First-principles data

Calculations on TaCl₅* + NH* formation from Ta(NH)Cl₅* on the (101̄1) plane of ε-TaN with a terminating N layer with RPBE//rev-vdW-DF2 (remark: further bonds break past the saddle) yield an ETS − EIS, with the adsorbed reactant as initial state of 1.12 eV.
With rev-vdW-DF2, we obtain for SiF₂N(CH₃)₂(ads) → N(CH₃)₂(ads) + SiF₂(ads) on mixed-terminated (Ni/Si) NiSi(111) (remark: not checked against measurements) a reaction energy for separately adsorbed reactants and products of 0.24 eV.
Calculations on a C atom (bonded to 3 H and C; one of 3 alike) of intact adsorbed AlEt3 on Si(100)-(2×1) with one OH and one H coadsorbed on each dimer in a non-alternating arrangement along the row (adsorbate coverage of 0.85 per nm²) with HSE06 ΔSCF on r2SCAN+rVV10 geometries (remark: its lab check passed, but had no case like this) yield a BE(C 1s) relative to E_vac of the surface prior to adsorption (single-line experimental calibration) of 288.59 eV.
Calculations on the band of the wag of NH2 bonded to two Si (one mode per cell) at the reacting site before the step N-MoF5* + NH3 → N-MoF4(NH2)* + HF (earlier: MoF6 binds at N-H and loses F as HF; one surface proton had also moved) on (0001) surface of β-Si₃N₄ bearing 6.0 NH₂ and 6.0 NH per square nanometer (in-plane cell area of 1.5 nm²) with rev-vdW-DF2 (remark: not checked against measurements) yield an IIR per cell (E ⊥ surface) of 10 km/mol.
Calculations on La on Hf's site next to a vacancy of O in monoclinic HfO2 (P21/c) (charge -2, spin 1/2, on the O site with 3 Hf at a mean 2.08 Å, about C1 symmetry, nucleus: Hf with 6 O at 2.13 to 2.44 Å, with the most spin) with PBEsol on HSE06 geometries yield a net unpaired spin inside the atomic Voronoi polyhedron of 0.303 electrons.
With harmonic transition-state theory on r2SCAN+rVV10//rev-vdW-DF2, we obtain for the CHCHCHC + O → CCHCHC + OH reaction with all species adsorbed on Ru(0001) (remark: the same calculation in rev-vdW-DF2 missed its lab check on barriers) a log10 k_fwd (s⁻¹ per site, unit coverages) at 200 °C of -2.7, a log10 k_fwd (s⁻¹ per site, unit coverages) at 300 °C of 0.2, a log10 k_fwd (s⁻¹ per site, unit coverages) at 400 °C of 2.1 and a log10 of the reverse reaction rate per site in s⁻¹ at unit coverages and 300 °C of 4.4.
With r²SCAN, we obtain for a Ga atom (bonded to 4 O at 1.81 to 1.88 Å) in a-InGaZnO₄ (low density, 4.75 g/cc) (sample 8, generated by quenching, no defect introduced) (remark: such values missed their lab check; a learned potential made the glass) a ⁷¹Ga QCC (C_Q) of 19.1 MHz and a quadrupole asymmetry parameter η of 0.33.
With r2SCAN+rVV10//rev-vdW-DF2, we obtain for the reaction AlClF2* → AlClF* + F* on Al/Co-terminated CoAl(110) (remark: this method puts whole depositions too far uphill; the slab's lower magnetic state isn't used) a reaction energy for separately adsorbed reactants and products of 0.54 eV.
Calculations on an unsupported (101) film with a thickness of 0.44 nm, made of Al₃Ti (I4/mmm, #139) (D022 structure, 5 atomic layers, both faces Al-terminated and cut 0.87 Å above the next Al layer) with RPBE on rescaled r2SCAN geometries (remark: functionals differ widely on its moments) yield a largest atomic moment, m_max of 0.28 Bohr magnetons, a minimum local magnetic moment (negative if antiparallel to the largest) of -0.01 Bohr magnetons and a Σμ_i over all atoms in the 5-atom cell of 0.26 Bohr magnetons.
Calculations on a C atom (in C5H13O2Si; bonded to 2 H and 2 C) of the adsorbed product of the step O-H* + Si(nPr)(OMe)3 → O-Si(nPr)(OMe)2* + MeOH on α-cristobalite SiO₂ (101) with silanol number αOH = 4.9 nm⁻² (single silanols) (adsorbate coverage of 0.61 per nm²) with PBEsol ΔSCF on r2SCAN+rVV10 geometries (remark: not checked against measurements; the product may have lower forms) yield a core-level C 1s binding-energy shift (relative to C bonded to 2 H and 2 C in gaseous Si(nPr)(OMe)3) of -0.07 eV.
Calculations on the gas-phase dissociative ionization e⁻ + Mg(NEt2)(OH) → Mg(NEt2)⁺ (rearranged) + OH + 2 e⁻ with r2SCAN-D4//ωB97X-D3(BJ) (remark: not checked against measurements) yield a reaction threshold energy from thermochemistry at 0 K of 11.14 eV.
With rev-vdW-DF2, we obtain for the reaction HCOOH* + O* → HCOO* + OH* on Mo(111) an O-H bond length in the transition state (breaking bond) of 1.13 Å, a r(H···O) of the newly forming bond in the transition structure of 1.36 Å, a ν‡ (magnitude of the imaginary frequency, fixed slab) of 609 cm⁻¹, a q_ads(TS), net Bader charge of -1.87 e and a ZPE correction to the forward barrier of -0.08 eV.